HSE06 on r2SCAN+rVV10 geometries gives tetragonal ZrO$_{2}$:In,Nb (P42/nmc, 6.25% In and 6.25% Nb relative to all cations) (0 GPa, Zr$_{28}$In$_{2}$Nb$_{2}$O$_{64}$ quasirandom supercell, single configuration) (remark: not checked against measurements) a computed bandgap (counting any defect levels) of 4.8 eV.

HSE06 (relaxed in HSE06) + transition-state theory with r2SCAN prefactors gives interstitial H in amorphous In-Ga-Zn oxide (In:Ga:Zn = 1:3:2) (168-atom sample no. 8) (remark: a learned potential made the glass; the activation energy is too high, to judge by measurements) a log10 of the defect diffusion coefficient in cm²/s for charge state +1 at 100 °C of -17.0, a log10 of the defect diffusion coefficient in cm²/s for charge state +1 at 200 °C of -13.8, a log10 of the defect diffusion coefficient in cm²/s for charge state +1 at 300 °C of -11.6 and a log10 of the defect diffusion coefficient in cm²/s for charge state +1 at 400 °C of -10.2.

transition-state theory on r2SCAN+rVV10 (no better than guessing on published processes) gives the initial uptake of (2,4-dimethylpentadienyl)(ethylcyclopentadienyl)ruthenium after the inhibitor trimethoxy(propyl)silane (100 Pa; a full layer wherever it stays) on clean ruthenium (0001) versus OH-terminated amorphous SiO$_{2}$ (4.1 OH/nm²) (10 Pa precursor partial pressure) (remark: this method missed its lab check on sticking probabilities; first steps on ideal surfaces, not a film's selectivity; one patch of a glass that a learned potential made; the limits are for a further step that takes 1 s or no time; the slab has a lower form; this approach missed its lab check on selectivity; uptake on Ru(0001) may be too high; uptake on SiO2 is rough) a lower bound on log10 of the ratio of uptake rates, Ru(0001) to SiO$_{2}$, at 150 °C of -17.1 and an upper end of the range of log10(rate on Ru(0001) / rate on SiO$_{2}$) for uptake at 150 °C of -9.3.

LAK + Boltzmann transport with a constant mean free path gives Heusler Pd2HfAl (Fm-3m) (r2SCAN structure) (remark: the same calculation in r2SCAN missed its lab check; the lattice has imaginary phonons at 295 K in one or more functionals) a Hall carrier concentration n$_{H}$ at 295 K (from the magnitude of the mean R$_{H}$) of 47.9 ×10²² cm⁻³ and a Hall-effect mobility at 295 K per nm of carrier mean free path of 0.110 cm² V⁻¹ s⁻¹.

scalar-relativistic r2SCAN predicts that an isolated system of one neutral carbon atom and one neutral gallium atom (lowest state identified, atoms colliding head-on, vs. initial relative kinetic energy) (remark: not checked against measurements) has a distance of closest approach r$_{0}$ at E = 1 eV of 1.427 Å, a distance of closest approach r$_{0}$ at E = 3 eV of 1.349 Å, a distance of closest approach r$_{0}$ at E = 10 eV of 1.194 Å, a distance of closest approach r$_{0}$ at E = 30 eV of 0.990 Å, a distance of closest approach r$_{0}$ at E = 100 eV of 0.738 Å and a distance of closest approach r$_{0}$ at E = 300 eV of 0.540 Å.

r²SCAN predicts that an O atom (bonded to 2 In and 2 Zn; 3.49 Å from the defect) at an O vacancy holding one H (charge -1; as H on metal; the missing O was bonded to 1 Ga and 2 Zn; nearest metals Zn at 1.6 Å, Zn at 1.7 Å, Zn at 2.1 Å, Zn at 2.2 Å and Zn at 3.3 Å) in amorphous 1:1:4 indium-gallium-zinc oxide (remark: such values missed their lab check; a learned potential made the glass; it may ionize in a larger cell; metals trap two of the electrons, and in HSE06 such forms are almost never as stable as charge +1; includes a lasting rearrangement of the glass) has an electric quadrupole coupling constant C_Q of the O-17 nucleus of -1.90 MHz and a quadrupole asymmetry parameter η of 0.37.

HSE06-D3(BJ)//r2SCAN+rVV10 predicts that the reaction [C2H3O2]* + MoCp2H2 → H* + [C2H3O2]MoH(C5H5)2* (MoCp2H2 = bis(cyclopentadienyl)dihydridomolybdenum) at a full inhibitor layer of acetic acid (bound by AcOH + OH* → C2H3O2* + H2O; 5.4 per nm²), less one molecule per cell, on amorphous Al$_{2}$O$_{3}$ surface with an OH density of 7.2 nm⁻² (A = 1.11 nm² per cell) (remark: not checked against measurements; one patch of a glass that a learned potential made; the reference layer relaxed to a lower form; the slab has a lower form) has a reaction energy with the products still adsorbed, referenced to the separated reactants of 1.20 eV.

rev-vdW-DF2 predicts that the reaction of adsorbed WCl$_{6}$ with adsorbed H to form adsorbed WCl$_{5}$ and adsorbed HCl on the Si-terminated (112) surface of WSi$_{2}$ in the tetragonal structure (remark: this method puts whole depositions too far uphill) has a surface reaction energy ΔE, each adsorbate in its own cell of 0.24 eV.